DFT results

[r2SCAN+rVV10] a free-standing (011) film of 8 cation layers cut from polar orthorhombic (Pca21) ZrO2, polar axis c, with 1 × (3 O replaced by 2 N) on each face per 38 Å² cell (remark: not checked against measurements): magnitude of the in-plane cation off-centering relative to the anions at the slab center = 0.187 Å, polar displacement Δz (cation minus anion) in the central layers of the slab, toward the positive surface = 0.019 Å
[r2SCAN+rVV10] freestanding (112)-oriented tetragonal Hf0.5Zr0.5O2 (P42/nmc) thin film with a thickness of 8 cation layers, orientation referred to a 3.6 Å × 3.6 Å × 5.2 Å cell, cation planes alternately Hf and Zr, 1 surface O replaced 1:1 with NH per 37 Å² on each face (remark: not checked against measurements; it may have no barrier to the lower form; only metastable): magnitude of the in-plane cation off-centering relative to the anions at the slab center = 0.039 Å, size of the out-of-plane polar shift between the cation and anion sublattices in the middle of the film = 0.000 Å